When Ba2Mg4SbAsBi2 (Cm, No. 8) is calculated with r²SCAN, the hole mass (harmonic mean over directions) is 0.222 m_e and the energy of mixing from BaMg2SbBi and BaMg2AsBi in the P3m1 structure is 3.432 meV/atom.